Simulation summary

compound; space group; system; method; remark; result
Ca₆Pd₂Ge; #157; platinum atom occupying a palladium lattice site, site fraction 1/6; r²SCAN+SOC; doubtful: it includes the strain energy of another functional's geometry; substitution energy E_sub -0.72 eV
BaSe₂S (100); #113; 10.6 Å thin film; hybrid DFT (HSE06); -; computed smallest direct gap 2.039 eV
AgTlSn₂Cl₆; #1; neutral silver-on-tin antisite defect (6-fold site), 30-atom supercell, referenced to the pure elements; BLYP; doubtful: it includes the strain energy of another functional's geometry; formation enthalpy 1.63 eV
InAlPSb; P21/m; (001) surface, 9.7 Å film; DFT-PBEsol; -; specific surface energy 0.38 J m⁻²
V₇Sn; #139; -; MACE-MPA-0 (machine-learned potential); -; "single-crystal elastic constant C44 43.42 GPa; Poisson's ratio (Hill) 0.362; vL (polycrystal) 5.754 km/s; isotropic aggregate VS 2.677 km/s; Debye temperature derived from elastic moduli 370.0 K"
Y₃Pt₂Ni; #123; -; DFT-PBEsol; -; ΔEf -0.89 eV per atom
ScPt₆In; #123; -; vdW-DF2; -; average DOS within approximately ±0.4 eV of the Fermi level 0.712 states/eV per atom
InGa₂P₂Sb (010); #44; 4.1 Å thin film; DFT (r2SCAN); -; "⟨dNN⟩ 2.389 angstrom; geometric slab thickness excluding atomic radii 5.764 angstrom; shortest interatomic distance d_min 2.273 angstrom"